Q: What does CCSD(T)//ωB97X-D3(BJ) give for the gas-phase dissociative electron attachment e⁻ + GeH2Ph → GeHPh + H⁻ (remark: not checked against measurements)?
A: The thermochemical threshold Eth(0 K) is 1.57 eV.

Q: What does optB88-vdW on rev-vdW-DF2 geometries give for an ordered monolayer of the alkene C13H26 (Si-H* + R-CH=CH2 → Si-CH2CH2R*, R = undecyl) on Si(111) with every atop Si site capped by one H atom (remark: not checked against measurements; a small difference, which magnifies errors)?
A: The reaction energy per additional molecule as coverage goes from 3.13 to 3.91 nm⁻² (negative if favourable) is -2.8 eV and the reaction energy per additional molecule as coverage goes from 3.91 to 5.21 nm⁻² (negative if favourable) is -0.2 eV.

Q: What does PBEsol ΔSCF on r²SCAN+rVV10 geometries give for a Br atom (in Br2Si; bonded to Si, and to Ru of the surface) of reacted SiBr4 (split into Br2Si (on O and Ru) and 2 × Br (on Ru)) on Ru(0001), with a quarter layer of O in hcp hollows (2×2) (coverage 0.99 per nm²) (remark: its lab check passed, but had no case like this; other products may be lower)?
A: The Fermi-referenced Br 3d5/2 XPS binding energy calibrated to a single measured peak is 68.98 eV.

Q: What does r2SCAN meta-GGA give for the B-N pair (interstitial B and interstitial N) in aluminium in Fm-3m (supercell of 108 sites, pair distance 3.27 Å, 1 shared host neighbour, B with 6 and N with 4 neighbouring Al) (remark: not checked against measurements)?
A: The pair binding energy (positive when binding is favorable) is 0.278 eV.

Q: What does transition-state theory on r²SCAN+rVV10 give for one Ar atom in glassy HfO2 (at the migration bottleneck of one glass model, inside a ring with 4 Hf and 4 O members, centred 2.03 Å from the nearest atom before gas insertion, tightest contact 2.41 Å from guest Ar to host O) (remark: not checked against measurements; a learned potential made the glass; bonds of the glass change; a lower path may be missing; uncertain by an order of magnitude or more; a real film may be far more permeable)?
A: The log_10 of the 25 °C dilute-gas permeability through that cell, expressed in mol s⁻¹ m⁻¹ Pa⁻¹ is -85.6, the log_10 of the 200 °C dilute-gas permeability through that cell, expressed in mol s⁻¹ m⁻¹ Pa⁻¹ is -59.4 and the log_10 of the 400 °C dilute-gas permeability through that cell, expressed in mol s⁻¹ m⁻¹ Pa⁻¹ is -46.0.

Q: What does TASK on r²SCAN geometries give for Be-substituted GaN (P63mc, Ga-site dopant fraction 6.25%, dopant concentration 2.7×10²¹ cm⁻³) (periodic charge-neutral doping, pristine r2SCAN lattice constants, SOC not included) (remark: the same calculation in HSE06 missed its lab check)?
A: The absorption-edge blueshift of the pristine host in the rigid-band approximation (RBA) at equivalent hole doping is 0.491 eV, the hole optical mass from rigid-band filling of the pure host to the same carrier concentration is 1.38 mₑ and the unscreened plasma frequency ħω_p (rigid-band model of the undoped host, same hole density) is 1.65 eV.

Task: estimate the r2SCAN meta-GGA result for an O atom (bonded to 1 In and 3 Zn; 3.02 Å from the defect) at interstitial H (charge -1; as a hydroxyl; nearest metals Zn at 2.5 Å, Zn at 2.5 Å, Zn at 2.6 Å, In at 2.6 Å and In at 2.6 Å) in amorphous In-Zn-O with In:Zn = 1:1 (remark: not checked against measurements; a learned potential made the glass; metals trap two of the electrons, and in HSE06 such forms are almost never as stable as charge +1; without the cell's charged background, about 0.2 eV higher per unit of positive charge; with the core hole its sign may differ).
Answer: initial-state contribution to the O 1s binding energy shift from the average over O atoms in the defect-free film -0.15 eV and initial-state ΔBE(O 1s) vs. the same atom without the defect 0.01 eV

Task: estimate the RPBE//r²SCAN+rVV10 result for the etch step (*O)3SnF + H2O(g) → (*O)2SnF(OH)···*OH (H2O adding across the Sn-O back bond; Sn in place of the reacting Si atom) on α-cristobalite SiO2(101) at a single-silanol coverage of 4.9 groups/nm² (1.63 nm² surface cell) (remark: not checked against measurements).
Answer: energy of adsorption before reaction (negative = favourable) -0.33 eV, relative energy of the product (separated reactants = 0) -0.14 eV and net energy change from non-interacting reactants to product at the preferred site among those tested -0.23 eV

Q: What does r2SCAN meta-GGA give for B1-phase Al0.67Sc0.33N with B occupying 4.17% of cation sites (fully relaxed, single Al30Sc16B2N48 SQS) (remark: the same calculation in r2SCAN+rVV10 missed its lab check)?
A: The total energy relative to the wurtzite structure is 152.8 meV per formula unit.

Task: estimate the CCSD(T)//ωB97X-D3(BJ) result for gaseous Bi(NMe2) (name: (dimethylamido)bismuth) (remark: not checked against measurements; a ground state's spin is unsure).
Answer: IP_vert 6.90 eV, E(neutral) − E(anion) with both at the neutral equilibrium geometry 0.90 eV and adiabatic electron affinity 1.08 eV

Q: What does scalar-relativistic LDA give for an isolated neutral Ru–Os atom pair (head-on impact, CM-frame energies, lowest electronic state obtained) (remark: not checked against measurements)?
A: The turning-point distance for a collision energy of 300 eV is 0.948 Å, the turning-point distance for a collision energy of 1000 eV is 0.724 Å and the turning-point distance for a collision energy of 3000 eV is 0.532 Å.

Task: estimate the r²SCAN on r²SCAN+rVV10 geometries result for an N atom (in N2; bonded to N) of reacted N2O (split into N2 (on Ir) and O (on Ir)) on Ir(111) with one fcc-bound O atom per four top-layer Ir atoms (2×2 periodicity) (adsorbed at an areal density of 0.98/nm²) (remark: other products may be lower).
Answer: ground-state Bader charge of N 0.40 e, Bader charge on core-ionised N, counting the hole's positive charge -0.56 e and adsorbate Bader electron gain in the core-hole state (overstates charge transfer) 0.96

Task: estimate the ωB97M-V without VV10//ωB97X-D3(BJ) result for gaseous SbO2F (name: fluorodioxoantimony).
Answer: μ 0.04 D

Q: What does r2SCAN meta-GGA give for an O atom (bonded to 1 Ga and 2 Zn; 3.40 Å from the defect) at an O vacancy (charge +2; the missing O was bonded to 2 In and 2 Zn; nearest metals Zn at 2.1 Å, In at 2.1 Å, In at 2.5 Å, Zn at 2.7 Å and Zn at 3.3 Å) in In-Ga-Zn oxide (amorphous, 1:1:2 metal atomic ratio) (remark: such values missed their lab check; a learned potential made the glass)?
A: The oxygen-17 quadrupolar coupling C_Q is 4.85 MHz and the quadrupole asymmetry parameter η is 0.60.

Q: What does DFT (PBEsol) give for a rutile TiO2 supercell (8 formula units) containing 1 oxygen vacancy and 1 Mg substituting for Ti ((101) film commensurately strained to a SnO2 substrate, minimum-energy configuration among those examined, P1, ideal rutile crystal axes, single domain, 0 K, all strains held constant) (remark: the same calculation in r2SCAN+rVV10 missed its lab check; for one orientation of the dopants; the cell is polar, so this may be a frozen ferroelectric's response; undoped rutile TiO2 comes out much too soft)?
A: The out-of-plane differential permittivity averaged over fields from −1 to +1 MV/cm is 97.8, the out-of-plane induced polarization at 1 MV/cm (stiffer sense) is 7.57 μC/cm² and the energy density ∫E dP on charging to 1 MV/cm in the stiffer of the two out-of-plane directions is 3.52 J/cm³.

Q: What does rev-vdW-DF2 give for the H-transfer step from adsorbed CH2N to the Rh(111) surface, CH2N* → HCN* + H* (remark: this method missed its lab check)?
A: The intrinsic activation energy of the surface step, from the adsorbed reactant is 0.87 eV.

Task: estimate the r²SCAN+rVV10 result for perovskite LaLuO3 ((001) film at +2% biaxial strain, space group P21/m, pseudocubic axes a ≤ b) (remark: this method missed its lab check; r2SCAN+rVV10 missed a lab check of how strain shifts anatase's soft mode).
Answer: soft-mode wavenumber along a 77 cm-1, soft-mode frequency along the b axis 77 cm-1, frequency of the soft mode polarized along c 126 cm-1, fraction of the a-axis ionic permittivity due to the soft mode 0.14, b-axis soft-mode contribution normalized to the b-axis ionic dielectric constant 0.18 and soft-mode fraction of the ionic dielectric constant along c 0.21

Q: What does HSE06 hybrid DFT give for phosphorus substituting for aluminum (PAl) in ordered Sc0.125Al0.875N in Cm (atomically ordered alloy, substitution at the 2a Wyckoff site, 4 neighbouring N atoms, average site–N distance 1.91 Å, atoms exchanged with the pure elements) (remark: not checked against measurements)?
A: The defect formation energy ΔHD,q (q = -4, EF = EV) is 24.14 eV.

Task: estimate the DFT (PBEsol) result for Nb5Ga13 in Cmmm (r2SCAN structure, axes c < a < b).
Answer: product of bulk resistivity and electron mean free path for current along a, with constant mean free path 27.8 ×10⁻¹⁶ Ω m², resistivity–mean free path product for transport along b, constant-λ approximation 42.1 ×10⁻¹⁶ Ω m², product of bulk resistivity and electron mean free path for current along c, with constant mean free path 20.9 ×10⁻¹⁶ Ω m² and product of bulk resistivity and electron mean free path ρ0λ (constant λ, conductivity averaged over directions) 27.9 ×10⁻¹⁶ Ω m²

Task: estimate the B3LYP-D4/C-PCM with no outer waters result for the aqueous [Ca(C2H4NO2)(H2O)5]⁺ ion (pentagonal bipyramidal, singlet, ligand bound by 2 carboxyl O; ligand, in any protonation state: glycinate).
Answer: distance from the most positive H to its bonded O atom 0.970 Å, ZPVE 484.6 kJ/mol and coordination number of Ca 7

Q: What does rev-vdW-DF2 give for carbon in P63/mmc (graphitic lattice, stretched along [10-10], otherwise stress-free)?
A: The true stress at 1% elongation is 9.99 GPa, the true stress at 2.5% elongation is 24.1 GPa, the true stress at 5% elongation is 45.5 GPa, the true stress at 7.5% elongation is 63.3 GPa, the true stress at 10% elongation is 78.4 GPa and the true stress at 12.5% elongation is 89.5 GPa.

Task: estimate the r²SCAN+rVV10 result for the etch step (*Si)2SiF2 + HF(g) → (*Si)SiF3 + *SiH (HF breaking the Si-Si back bond; once the site has reacted with 1 F2) on (2×1) Si0.5Ge0.5(100) with one fluorine atom chemisorbed on each atom of the surface dimers (Si site with initial bond lengths Si–F 1.59 and 1.59 Å, Si–Si 2.33 and 2.34 Å, cleavage of the 2.34 Å bond, 1.22 nm² surface cell) (remark: not checked against measurements; one random arrangement of the alloy).
Answer: energy of adsorption before reaction (negative = favourable) -0.54 eV and relative energy of the product (separated reactants = 0) -1.31 eV

Task: estimate the DFT (PBEsol) result for Os on Ti's site at the prismatic ⟨a⟩ edge dislocation in titanium in P63/mmc (b = 1/3⟨11-20⟩, line direction [0001], slip plane (1-100), one defect per 9.2 Å of dislocation line).
Answer: Os nearest-neighbour distance at the dislocation core 2.49 Å, net charge of Os at the dislocation core from Löwdin population analysis -0.08 e, separation between the most favourable binding site and the centre of the dislocation core 3.9 Å and excess Voronoi volume of the lowest-energy site, evaluated in the undecorated dislocation core -1.6 %

Task: estimate the DFT (PBEsol) result for the Mo adatom on Al/Mo-terminated A15 Mo3Al(100) (bulk-truncated surface, most stable termination) (remark: not checked against measurements; this ideal face wouldn't be stable in equilibrium).
Answer: effective formation energy, measured from the perfectly stoichiometric bulk crystal at 300 °C 0.74 eV

Q: What does r²SCAN+rVV10 give for a shorted FeCAP made of (001)-oriented Pca21 Hf0.5Zr0.5O2 and W(110) electrodes (8 cation planes thick, ordered alloy, bcc W strained to fit the film, single domain, polarization counted from cubic fluorite) (remark: not checked against measurements)?
A: The electrode ε2 (lower principal value, matched to film, tensile +) is 0.3 % and the maximum principal strain of the electrode matched to the film (tensile positive) is 2.1 %.

Q: What does TASK on r²SCAN geometries give for 4H-SiC (space group P6₃mc) with 1.56% of the Si atoms replaced by Sn (7.6×10²⁰ cm⁻³) (dopants: neutral and periodic, site: hexagonal, neighbors: 4 C, lattice: undoped r2SCAN, site symmetry: 3m, SOC: off) (remark: not checked against measurements; another form is close in energy, and other methods may prefer it)?
A: The conduction band velocity renormalization v/v_undoped at the nominal Fermi level for one electron per dopant (corrected for Brillouin-zone folding) is 1, the spectral weight of the unfolded conduction band at the level corresponding to one electron per dopant is 96 %, the Sn contribution to the conduction band at the energy reached by filling it with one electron per dopant is 1.6 % and the percentage contribution of the replaced atom to the undoped conduction band, at the level it would fill to if each dopant gave one electron is 1.1 %.

Q: What does PBE0-D3(BJ)/SMD//B3LYP-D4 give for the aqueous cleavage of the Si-Si bond of SiH3-SiH3 (a cluster model of silicon) by H2F3⁻ (3 further explicit waters, etchant at 1 mol/L, an alternative to the lowest path found, associative path) (remark: this method missed its lab check)?
A: The Gibbs free energy barrier at 25 °C (largest rise from the reactants or any preceding minimum) is 100.2 kJ/mol.

Task: estimate the LAK on r²SCAN geometries result for an O atom (bonded to 4 In; 2.87 Å from the defect) at interstitial H (charge -1; as H on metal; nearest metals In at 1.8 Å, In at 2.1 Å, In at 2.9 Å, In at 2.9 Å and In at 3.2 Å) in In-Ga-Zn oxide (amorphous, 10:1:1 metal atomic ratio) (remark: such values missed their lab check; a learned potential made the glass; usually not the lowest form at this charge).
Answer: oxygen-17 quadrupolar coupling C_Q -1.64 MHz

Task: estimate the HSE06-D3(BJ) on r²SCAN+rVV10 geometries result for a rhombohedral-stacked MoSe2 bilayer in the AbA BcB configuration (in-plane lattice strained +1% along both axes, site letters run upward, cations lowercase and anions uppercase) (remark: not checked against measurements).
Answer: potential step (top vacuum minus bottom vacuum) -49.5 mV

Q: What does ωB97X-D3(BJ) give for gas-phase ligand exchange between SiCl(CH3)3 and Zn(C2H5)2 to form SiCl(CH2CH3)(CH3)2 and Zn(C2H5)(CH3)?
A: The first reactant's reacting Si–C bond length is 1.86 Å, the Mayer's bond order for the reacting silicon-carbon bond in the first-listed reactant is 1.15, the Si Hirshfeld charge (first reactant) is 0.39 e, the second reactant's reacting Zn–C bond length is 1.96 Å, the Zn–C Mayer bond order in the second reactant (reacting bond) is 0.97 and the Hirshfeld atomic charge q(Zn) in the second reactant is 0.48 e.

Task: estimate the ωB97M-V/SMD//B3LYP-D4 with 12 explicit outer waters result for the acid dissociation [MoO2(C3H3O4)(OH)(H2O)] ⇌ [MoO2(C3H2O4)(OH)(H2O)]⁻ + H⁺ in water (ligand, in any protonation state: malonate) (remark: this method missed its lab check; the method's mean absolute error on like measurements is 1.6 log units).
Answer: pK_a at 25 °C -0.4 and standard reaction Gibbs energy at 25 °C -2.2 kJ/mol

Task: estimate the r²SCAN-D4//ωB97X-D3(BJ) result for the gas-phase ion-pair formation e⁻ + Cu(acac)(PF3) → Cu(PF3)⁺ + acac⁻ + e⁻ (acac: acetylacetonato) (remark: not checked against measurements).
Answer: thermochemical threshold Eth(0 K) 8.64 eV